Q: What does r²SCAN give for Sc2GaP (#166)?
A: The resistivity times mean free path, ρλ (in the basal plane) is 14.24 10⁻¹⁶ Ω m² and the resistivity times mean free path, ρλ (along c) is 19.85 10⁻¹⁶ Ω m².

Task: estimate the rVV10 result for C2CdN2S2 (P21/c).
Answer: volume 18.5 Å³ per atom

Q: What does r²SCAN give for HfZrCN (Pmm2)?
A: The energy of formation is -1.39 eV per atom.

Q: What does r²SCAN give for Ti3VIn2 (#123) (at p = 10 GPa)?
A: The lowest optical phonon at the zone centre (negative if imaginary) is 100.4 cm⁻¹.

Task: estimate the r²SCAN result for RbBaBO3 (#12) (remark: doubtful).
Answer: hole mass (harmonic mean over directions) 3.903 m_e

Task: estimate the LAK result for GaAl5N4P2 (#156) (remark: doubtful: it includes the strain energy of another functional's geometry).
Answer: energy of formation -0.91 eV per atom

Task: estimate the r²SCAN result for LaLu3O6 (Pmn21) (+1% biaxial strain in the (100) plane).
Answer: longest distance from O to its first shell of neighbours 2.989 Å and strain normal to the (100) plane -0.587 %

Task: estimate the GGA-PBEsol result for VZrCN (#129).
Answer: density of states within about 0.2 eV of the Fermi level 0.473 states/eV per atom, shear modulus (Hill average) 161.3 GPa, Young's modulus (Hill average) 401.9 GPa, elastic constant C11 528.3 GPa, elastic constant C12 210.1 GPa and elastic constant C13 133.1 GPa

Task: estimate the PBEsol+U result for BaPdO3 (#194).
Answer: hole mass (harmonic mean over directions) 2.910 m_e and highest zone-centre vibration of the computed cell 593.9 cm⁻¹

Task: estimate the PET-OMat-S (machine-learned potential) result for TiCuAl2 (P4/mmm) (on the lattice of ScCuAl2) (remark: without LO-TO splitting).
Answer: top optical phonon 304 cm⁻¹

Task: estimate the r²SCAN result for MgCu2VTe4 (#121).
Answer: volume 28.3 Å³ per atom

Q: What does r²SCAN give for antiperovskite tetramanganese nitride (#221) (uniaxially strained by +1% along [001])?
A: The lowest optical phonon at the zone centre (negative if imaginary) is 188.2 cm⁻¹.

Task: estimate the DD-r²SCANH result for Zr2TiS3H3I3 (#8) (with the lattice vectors of Zr2TiS3H3Br3).
Answer: theoretical band gap 1.85 eV

Task: estimate the PBEsol+SOC result for BaSrLaRuO6 (R3) (+3% uniaxial strain along [11-20]) (remark: not the ground state).
Answer: net moment 0.30 μB per atom

Q: What does r²SCAN give for LaPt3B (#99)?
A: The density of states within about 0.2 eV of the Fermi level is 0.125 states/eV per atom, the Drude plasma energy (mean over directions) is 3.590 eV, the Drude plasma energy (in the basal plane) is 3.587 eV, the Drude plasma energy (along c) is 3.595 eV, the resistivity times mean free path, ρλ (mean over directions) is 33.36 10⁻¹⁶ Ω m² and the resistivity times mean free path, ρλ (in the basal plane) is 33.92 10⁻¹⁶ Ω m².

Task: estimate the SCAN+rVV10 result for Ta3NbV2N6 (#174).
Answer: density of states within about 0.4 eV of the Fermi level 0.223 states/eV per atom